{"formula": "α-cristobalite SiO2(101) with 4.9 single silanols per nm²", "case": "band of the Si-H stretch of SiH3 bonded to O (the higher in wavenumber of 2 such; 2 modes per cell) at the reacting site before the step O-SiH3* + H2O → O-SiH2(OH)* + H2 (earlier: SiH3(NiPr2) binds at O-H and loses NiPr2 as HNiPr2), 1.6 nm² cell", "xc": "rev-vdW-DF2", "mean length of the stretching bonds [Å]": 1.489}
{"formula": "Si(110) surface with all other sites capped by H", "case": "band of the Si-H stretch of SiH bonded to Ge and two Si (one mode per cell) at the reacting site before the step SiH4(g) → SiH3* + H* (at two bonded surface atoms (bare Ge and bare Ge)), cell covering 1.3 square nanometres", "xc": "rev-vdW-DF2", "mean length of the stretching bonds [Å]": 1.511}
{"formula": "(0001) face of beta-Si₃N₄ carrying 6.0 NH₂ sites and 6.0 NH sites per nm²", "case": "band of the C-H stretch of CH3 bonded to N (the 3rd highest in wavenumber of 3 such; 3 modes per cell) at the reacting site after the step N-H* + SiMe2(NMe2)2 → N-SiMe(NMe2)2* + CH4, cell covering 1.5 square nanometres", "xc": "PBEsol", "remark": "the product may have lower forms", "mean length of the stretching bonds [Å]": 1.115}
{"formula": "HfO₂(1̄11) (monoclinic, hydroxylated, terminal OH 2.3/nm², bridging OH 2.3/nm²)", "case": "band of the O-H stretch of OH bonded to two Hf (the lower in wavenumber of 2 such; one mode per cell) at the reacting site after the step O-HfCl3* + H2O → O-HfCl2(OH)* + HCl (earlier: HfCl4 binds at O-H and loses Cl as HCl), cell covering 1.3 square nanometres", "xc": "rev-vdW-DF2", "remark": "the product may have lower forms", "mean length of the stretching bonds [Å]": 0.977}
{"formula": "hydroxylated α-Al2O3(0001), with 15.3 bridging OH per nm²", "case": "band of the Hf-O stretch of O bonded to two Al and Hf (mixed with the skeletal bend at Al bonded to six O; Al-O stretch of O bonded to two Al and Hf; one mode per cell) at the reacting site before the step O-HfCl3* + H2O → O-HfCl2(OH)* + HCl (earlier: HfCl4 binds at O-H and loses Cl as HCl), 1.4 nm² cell", "xc": "r2SCAN+rVV10", "mean length of the stretching bonds [Å]": 1.979, "Cartesian force constant between the bond's two atoms (along the bond) [eV/Å²]": 14.5, "share of the named motion in the band [%]": 34}
{"formula": "pristine Ru(0001)", "case": "band of the C-C stretch of CH bonded to two C and Ru (mixed with the bend of CH bonded to two C and Ru; the 4th highest in wavenumber of 4 such; one mode per cell) at the reacting site after the step aniline → NHPh* + H* (aniline dissociates at a bond to H), cell covering 1.0 square nanometres", "xc": "rev-vdW-DF2", "remark": "the product may have lower forms", "mean length of the stretching bonds [Å]": 1.442}